Simulation summary

## non-crystalline TiO₂ with 4.1 surface OH groups per square nanometer, tetrakis(dimethylamido)titanium adsorbed on a full inhibitor layer of acetic acid (bound by AcOH + OH* → C2H3O2* + H2O; 4.1 per nm²), less one molecule per cell,, 1.46 nm² surface unit cell, gas-phase pressure of 10 Pa
transition-state theory on r²SCAN+rVV10 results
remark: not checked against measurements; one patch of a glass that a learned potential made; with estimated vibrations
log10(equilibrium coverage) of the molecularly adsorbed species at 250 °C, as a fraction of sites and with reactions neglected: -7.9

## *CH₃CH(CH₃)OH → *CH₃CH(CH₃)O + *H over Ru(0001)
optB88-vdW//rev-vdW-DF2 results
remark: the same calculation in rev-vdW-DF2 missed its lab check
Ea from the adsorbed reactant: 0.75 eV
ETS − E(gas-phase reactant): -0.22 eV

## wurtzite AlN in P6₃mc, substitutional oxygen on the nitrogen site paired with an aluminum vacancy, charge -1, spin 1/2, about C1 symmetry, nucleus: N with 4 Al at 1.88 to 1.90 Å, 2.9 Å from the atom with the most spin
DD-PBE0 on HSE06 geometries results
¹⁴N isotropic hyperfine coupling constant: 3.27 MHz
dipolar hyperfine coupling T of ¹⁴N (A∥ = A_iso + 2T): 1.76 MHz
CQ(¹⁴N): -0.05 MHz
net spin within the atom's Voronoi cell: 0.029 electrons

## gas-phase reaction Cd(NMe2) → Cd + NMe2
ωB97M-V//PBE0-D3(BJ) results
remark: not checked against measurements
bond dissociation enthalpy at 298 K: 7.4 kJ mol⁻¹
reaction free energy at 298 K and 1 bar: -23 kJ mol⁻¹
reaction free energy at 500 K and 1 bar: -44 kJ mol⁻¹
reaction free energy at 700 K and 1 bar: -65 kJ mol⁻¹

## non-crystalline SiO₂ with 4.1 surface OH groups per square nanometer, reaction C2H2N3* + H2O → triazole + OH* at a full inhibitor layer of 1,2,4-triazole (bound by triazole + OH* → C2H2N3* + H2O; 3.4 per nm²), 1.45 nm² surface unit cell, gas-phase pressure of 10 Pa
transition-state theory on ωB97M-V//r²SCAN+rVV10 results
remark: r2SCAN+rVV10 missed its lab check on layers' densities and losses; one patch of a glass that a learned potential made; the slab has a lower form
Arrhenius activation energy referenced to the adsorbed state at 250 °C: 0.32 eV
base-10 logarithm of the unimolecular rate constant from the adsorbed state in s⁻¹ at 250 °C: 10.1
log10 of the reverse rate constant in s⁻¹ at 250 °C: 4.8
Ea for desorption of the gaseous product (Arrhenius, 250 °C): 0.59 eV
log10 of the desorption rate constant of the gaseous product in s⁻¹ at 250 °C: 11.0
log10 of the reactive sticking coefficient at 250 °C: -2.3

## RuAl in Pm-3m, (6 -1 1) surface, unreconstructed, vicinal to Al-ended (100), third lowest-energy edge termination in PBEsol at midway chemical potentials, whose least coordinated atom is Al with 7 neighbours, with 1 fewer Al atom per period than the crystal and its terraces would have
LDA on rescaled PBEsol geometries results
remark: not checked against measurements
electron work function: 3.99 eV

## bare HfO₂(001) (monoclinic, rearranged, 5.7 O replaced per nm², 2 F added per O removed), reaction O(surface) + 2 HF(g) → 2 F(surface) + H2O(g), 1.05 nm² surface cell
r²SCAN+rVV10 results
remark: not checked against measurements
mean reaction energy between zero coverage and this coverage: -2.50 eV
average ΔE of reaction over the coverage range from 2.8 per nm² to the present coverage: -2.10 eV

## gas-phase reaction Hf(OMe)3(OiPr) → Hf(OMe)3 + OiPr
a collision-limit estimate on ωB97M(2)//PBE0-D3(BJ) results
remark: not checked against measurements
log₁₀ of the upper-bound high-pressure-limit rate coefficient in s⁻¹ at 200 °C: -33.8
log₁₀ of the upper-bound high-pressure-limit rate coefficient in s⁻¹ at 300 °C: -24.2
log₁₀ of the upper-bound high-pressure-limit rate coefficient in s⁻¹ at 400 °C: -17.4

## polar orthorhombic (space group No. 29) Hf₀.₅Zr₀.₅O₂ co-substituted with Y (12.5% of cation sites) and Ge (6.25% of cation sites) plus compensating O-site vacancies (3.12% of O sites), σ = 0, single SQS configuration, Hf₁₃Zr₁₃Y₄Ge₂O₆₂
DFT (r2SCAN) results
remark: not checked against measurements
cell parameter a: 5.263 angstrom
b lattice parameter: 5.095 angstrom
unit-cell parameter c: 5.125 angstrom

## wurtzite GaN in P6₃mc, substitutional boron on the gallium site, total magnetic moment 1 μB for q = +1 and 0 μB for q = 0
DFT (r2SCAN) results
remark: one charge would lose its carrier to a band; such barriers missed their lab check, and real ones can be far lower
classical barrier to electron trapping by the defect in charge state +1, from configuration-coordinate curves: 2.13 eV

## low-density non-crystalline InGaZnO₄ (mass density 5.24 g/cm³), Zn atom (bonded to 4 O; 3.18 Å from the defect) at interstitial H (charge -1; as a hydroxyl; nearest metals Zn at 2.5 Å, In at 2.7 Å, Zn at 2.7 Å, Ga at 3.0 Å and Zn at 3.2 Å)
LAK on r²SCAN geometries results
remark: such values missed their lab check; a learned potential made the glass; metals trap two of the electrons, and in HSE06 such forms are almost never as stable as charge +1; includes a lasting rearrangement of the glass
⁶⁷Zn NQCC (C_Q): 18.5 MHz

## reaction Rh(MeCp)(chd)* → Rh(cyclo[CH2CHCHCHCHCH])(MeCp)* + H* on Rh(111), chd: 1,3-cyclohexadiene
harmonic transition-state theory on RPBE//rev-vdW-DF2 results
log10 of the reverse rate constant in s⁻¹ at 300 °C, per site at unit coverages: 1.0
log10 of the probability of reaction per surface impingement from the gas at 300 °C: -13.4